Calculated properties

hexagonal YCo$_{3}$B$_{2}$ (P6/mmm) | DFT-HSE06 | computed bandgap energy 0.00 eV; vs experiment: band gap = 0 eV (a metal, no gap)